Computed values

formula	system	functional	remark	result
the coincidence interface of Al3Sc(111) with N-terminated TiN(111)	matched at 1:4 surface cells, rotated by 0°, TiN strained by -3.4% and -3.4%	r²SCAN+rVV10	the same calculation in r2SCAN missed its lab check; an idealized interface; the partner is strained, as a thick film wouldn't be; the parted face is only metastable	Wad 5.27 J m-2
coincidence interface of B20 CoSi(001) with Ti-terminated TiN(111)	6:15 heterointerface supercell, azimuthal angle 0°, misfit strain of 1.5% and -2.4% accommodated in TiN	r²SCAN+rVV10	the same calculation in r2SCAN missed its lab check; an idealized interface; the interface was relaxed in a higher electronic state; its electronic or magnetic state is unsure	Wad 4.46 J m-2
W-terminated WC-type WC(0001) / bcc W(110) junction	listed bottom to top, 14:15 surface-cell match, strain ≤ 1.4%, close-packed rows parallel	DFT (r2SCAN)	this method missed its lab check; an idealized interface	adhesion energy of tungsten on WC 5.98 J m-2
two-terminal structure with hcp Ru(0001) leads joined by a B1-phase TiN(001) film of 6 atomic planes	written from the bottom layer up, lattice-matched with 16:11:16 surface cells, strains up to 2.1%, close-packed rows misoriented by 4° at the lower interface and 4° at the upper	DFT (r2SCAN)	this method missed its lab check; an idealized interface; a lower structure may exist	work of adhesion Wad of the interface between TiN and the top Ru layer 2.15 J m-2
rock-salt TiC(001) / bcc W(110) junction	stack order bottom → top, 5:7 coincidence-lattice match, strained by at most 1.8%, twist angle 9° between consecutive crystals' close-packed rows	DFT-PBEsol	the same calculation in r2SCAN missed its lab check; an idealized interface	adhesion energy of tungsten on TiC 4.01 J m-2
MnP-type NiSi(010) / one sheet of graphene / MnP-type NiSi(010) junction	stack given bottom to top, 3:16:3 coincidence cells, strain up to 1.9%, sequential in-plane rotations 10° then 10° of the close-packed rows relative to the layer below, sheet referenced to its zigzag rows	r²SCAN+rVV10	the same calculation in r2SCAN missed its lab check; an idealized interface; a lower structure may exist	work of adhesion (between the graphene and the upper NiSi) 0.45 J/m²
the fcc Cu(111) / P-3m1 Pt2Al3(11-20) junction	listed from the bottom up, matched at 20:3 surface cells, strained by up to 1.1%, each crystal's close-packed rows turned from the last one's by 14°	DFT (r2SCAN)	this method missed its lab check; an idealized interface	Cu/Pt2Al3 work of adhesion, Cu lower and Pt2Al3 upper 2.40 J m-2
coincidence interface of Si-terminated CoSi2(111) with Si-terminated 3C-SiC(111)	9:13 heterointerface supercell, azimuthal angle 13.9°, misfit strain of 1.5% and 1.5% accommodated in SiC	DFT (r2SCAN)	this method missed its lab check; an idealized interface; its electronic or magnetic state is unsure	Wad 2.98 J m-2
the L12 Al3Sc(111) / Si-terminated fluorite NiSi2(111) junction	listed from the bottom up, matched at 3:7 surface cells, strained by up to 0.3%, each crystal's close-packed rows turned from the last one's by 11°	DFT (r2SCAN)	this method missed its lab check; an idealized interface	work of adhesion (WoA) at the bottom Al3Sc/top NiSi2 interface 1.82 J m-2
interface of hexagonal close-packed osmium (0001) with face-centered cubic copper (111)	stack order bottom → top, 13:16 coincidence-lattice match, strained by at most 1.2%, twist angle 14° between consecutive crystals' close-packed rows	DFT (r2SCAN)	this method missed its lab check; an idealized interface	adhesion work of Cu atop Os 3.60 J m-2
fcc Ir(111) / one sheet of h-BN / fcc Ir(111) junction	listed from the bottom up, matched at 13:16:13 surface cells, strained by up to 1.2%, each crystal's close-packed rows turned from the last one's by 14° then 14°, the two leads twinned, taking the sheet's zigzag rows	vdW-DF-cx	the same calculation in r2SCAN missed its lab check; an idealized interface	work of adhesion (between the h-BN and the upper Ir) 0.57 J/m²
fcc Ir(111) / Si-terminated fluorite CoSi2(111) junction	stack order bottom → top, 13:7 coincidence-lattice match, strained by at most 0.7%, twist angle 5° between consecutive crystals' close-packed rows	DFT (r2SCAN)	this method missed its lab check; an idealized interface	Ir/CoSi2 work of adhesion, Ir lower and CoSi2 upper 3.88 J m-2
C54 TiSi2(001) / 4 atomic planes of hcp Ru(0001) / C54 TiSi2(001) junction	listed from the bottom up, matched at 1:3:1 surface cells, strained by up to 1.4%, close-packed rows parallel, with a the shortest axis and c the longest	DFT (r2SCAN)	this method missed its lab check; an idealized interface	work of adhesion (W_adh) of the upper TiSi2 to the Ru interlayer 4.92 J m-2
bcc Mo(110) / 3 atomic planes of Ta-terminated rock-salt TaN(111) / bcc W(110) junction	written from the bottom layer up, lattice-matched with 6:5:6 surface cells, strains up to 1.1%, close-packed rows misoriented by 19° at the lower interface and 19° at the upper	RPBE	the same calculation in r2SCAN missed its lab check; an idealized interface	Wad of the Mo(bottom)/TaN interface 4.53 J m-2; work of adhesion Wad of the interface between TaN and the top W layer 4.84 J m-2
coincidence interface of C54 TiSi2(001) with Si-terminated 3C-SiC(111)	3:7 commensurate surface cells, twist angle 10.7°, in-plane strains of 1.6% and 1% in SiC, axes chosen so that a < b < c	DFT (r2SCAN)	this method missed its lab check; an idealized interface; its electronic or magnetic state is unsure	Wad 2.80 J m-2; separation energy of the interface, with interfacial atoms staying on their original sides 2.83 J m-2
coincidence interface of Pnma NiSi(010) with Ta-terminated WC-type TaN(0001)	5:19 heterointerface supercell, azimuthal angle 7.4°, misfit strain of 3.5% and -3% accommodated in TaN	RPBE	the same calculation in r2SCAN missed its lab check; an idealized interface; the partner is strained, as a thick film wouldn't be; a lower structure may exist	Wad 3.87 J m-2; separation energy of the interface, with interfacial atoms staying on their original sides 3.90 J m-2
the hcp Ru(0001) / I4/mmm Al4Ca(100) junction	listed from the bottom up, matched at 29:4 surface cells, strained by up to 2.2%, each crystal's close-packed rows turned from the last one's by 9°	DFT (r2SCAN)	this method missed its lab check; an idealized interface	Ru/Al4Ca work of adhesion, Ru lower and Al4Ca upper 3.40 J m-2
hcp Ru(0001) / L12 Al3Sc(111) junction	stack order bottom → top, 13:3 coincidence-lattice match, strained by at most 1.3%, twist angle 16° between consecutive crystals' close-packed rows	RPBE	the same calculation in r2SCAN missed its lab check; an idealized interface	Ru/Al3Sc work of adhesion, Ru lower and Al3Sc upper 3.26 J m-2
hcp Ru(0001) / B20 CoSi(001) junction	stack order bottom → top, 15:5 coincidence-lattice match, strained by at most 1.2%, twist angle 3° between consecutive crystals' close-packed rows	DFT (r2SCAN)	this method missed its lab check; an idealized interface	Ru/CoSi work of adhesion, Ru lower and CoSi upper 3.62 J m-2
CsCl-type NiAl(110) / Si-terminated fluorite CoSi2(111) junction	listed from the bottom up, strained by up to 2.8%, each crystal's close-packed rows turned from the last one's by 9°	RPBE	the same calculation in r2SCAN missed its lab check; an idealized interface	work of adhesion (WoA) at the bottom NiAl/top CoSi2 interface 2.00 J m-2
fcc Rh(111)/CsCl-type RuAl(110) interface	listed bottom to top, 10:5 surface-cell match, strain ≤ 2.5%, close-packed rows parallel	DFT (r2SCAN)	this method missed its lab check; an idealized interface; it has moments that may be an artifact	Rh/RuAl work of adhesion, Rh lower and RuAl upper 4.46 J m-2
Mo(110) under a methylated silica monolayer that faces it with 2 methyl groups and 2 hydroxyl groups per Si8O12 cell	mimicking a low-k dielectric surface	rev-vdW-DF2	not checked against measurements; an idealized interface	Wad 0.217 J m-2
fcc-Al(111)/C11b-MoSi2(110) interface	stack order bottom → top, 7:3 coincidence-lattice match, strained by at most 2.5%, twist angle 19° between consecutive crystals' close-packed rows	DFT-PBEsol	the same calculation in r2SCAN missed its lab check; an idealized interface	Al/MoSi2 work of adhesion, Al lower and MoSi2 upper 2.55 J m-2
the Al-terminated θ-CuAl2(110) / CsCl-type RhAl(110) junction	listed from the bottom up, matched at 5:8 surface cells, strained by up to 0.4%, each crystal's close-packed rows turned from the last one's by 22°	RPBE	the same calculation in r2SCAN missed its lab check; an idealized interface	work of adhesion (WoA) at the bottom CuAl2/top RhAl interface 1.86 J m-2
coincidence interface of Ir(111) with bcc Ta(110)	6:5 surface unit cells, twist angle 19.5°, in-plane strain in Ta of 0.8% and -1.3%	RPBE	the same calculation in r2SCAN missed its lab check; an idealized interface	Wad 4.85 J m-2
the fcc Rh(111) / FeB-type TiSi(010) junction	listed from the bottom up, matched at 15:3 surface cells, strained by up to 1.9%, each crystal's close-packed rows turned from the last one's by 8°	DFT-PBEsol	the same calculation in r2SCAN missed its lab check; an idealized interface; a lower structure may exist	Rh/TiSi work of adhesion, Rh lower and TiSi upper 4.79 J m-2
C54 TiSi2(001) / fcc Rh(111) junction	listed from the bottom up, matched at 1:3 surface cells, strained by up to 1.3%, close-packed rows parallel, with a the shortest axis and c the longest	DFT (r2SCAN)	this method missed its lab check; an idealized interface; it has moments that may be an artifact	adhesion energy of rhodium on TiSi2 5.09 J m-2
the hcp Ru(0001) / L10 TiAl(101) junction	listed from the bottom up, matched at 4:2 surface cells, strained by up to 2.7%, close-packed rows parallel	RPBE	the same calculation in r2SCAN missed its lab check; an idealized interface	Ru/TiAl work of adhesion, Ru lower and TiAl upper 4.37 J m-2
fcc Rh(111) / one sheet of graphene / fcc Rh(111) junction	listed from the bottom up, matched at 13:16:13 surface cells, strained by up to 0.8%, each crystal's close-packed rows turned from the last one's by 14° then 14°, the two leads aligned, taking the sheet's zigzag rows	rev-vdW-DF2	the same calculation in r2SCAN missed its lab check; an idealized interface; a layer is distorted or partly rebuilt	work of adhesion (between the graphene and the upper Rh) 1.23 J/m²
the Si-terminated fluorite NiSi2(111) / 7 atomic planes of Ti-terminated rock-salt TiN(111) / Si-terminated fluorite NiSi2(111) junction	listed from the bottom up, matched at 7:12:7 surface cells, strained by up to 1.9%, each crystal's close-packed rows turned from the last one's by 11° then 11°, the two leads twinned	RPBE	the same calculation in r2SCAN missed its lab check; an idealized interface	W_adh of the upper NiSi2 on TiN 2.84 J m-2
rocksalt-TiN(001)/fcc-Ir(111) interface	stack order bottom → top, 11:16 coincidence-lattice match, strained by at most 1.8%, twist angle 4° between consecutive crystals' close-packed rows	DFT-PBEsol	the same calculation in r2SCAN missed its lab check; an idealized interface; a lower structure may exist	adhesion energy of iridium on TiN 2.06 J m-2
the fcc Rh(111) / Si-terminated fluorite CoSi2(111) junction	listed from the bottom up, matched at 13:7 surface cells, strained by up to 1.3%, each crystal's close-packed rows turned from the last one's by 5°	DFT-PBEsol	the same calculation in r2SCAN missed its lab check; an idealized interface	Rh/CoSi2 work of adhesion, Rh lower and CoSi2 upper 4.25 J m-2